Calculated properties

amorphous indium gallium zinc oxide with an atomic ratio of In:Ga:Zn = 3:2:1, Ga atom (bonded to 4 O; 3.16 Å from the defect) at an O vacancy holding two H (charge 0; as two H on metals; the missing O was bonded to 1 In and 2 Ga; nearest metals Ga at 2.1 Å, In at 2.1 Å, Ga at 2.4 Å, Ga at 3.2 Å and In at 3.7 Å)
functional: LAK on r2SCAN geometries
remark: such values missed their lab check; a learned potential made the glass
quadrupole coupling C_Q of ⁷¹Ga: 22.2 MHz

OsSi in #221, suspended (110)-oriented film, 2.91 nm in thickness,, 14 atomic layers thick, [001] transport direction, T = 300 K
functional: PBEsol on rescaled r2SCAN geometries
remark: not checked against measurements
ballistic conductance per width: 20.6 G₀/nm
ballistic conductance per cross-sectional area: 0.549 ×10¹⁵ S/m²
ratio to the bulk's ballistic conductance per area: 1.23
ratio to the bulk's conductivity (at the same constant relaxation time): 0.870

individual Pb atom on the (110) surface of Mo
functional: RPBE
remark: the same calculation in r2SCAN+rVV10 missed its lab check on barriers
hopping diffusion barrier in the easiest direction: 0.255 eV

α-cristobalite SiO2(101) with 4.9 single silanols per nm², S atom (in C6H17HfN2S; bonded to H and Hf; accepting an H bond from O) of the adsorbed product of the step O-Hf(NEtMe)3* + H2S → O-Hf(NEtMe)2(SH)* + HNEtMe (earlier: Hf(NEtMe)4 binds at O-H and loses NEtMe as HNEtMe), coverage 0.61 per nm²
functional: r2SCAN+rVV10
remark: the product may have lower forms
bond length S-H: 1.35 Å
bond length S-Hf: 2.51 Å
hydrogen-bond length from H to its acceptor (accepted from O): 2.15 Å
height above the adsorbate-free surface's top heavy atom: 1.9 Å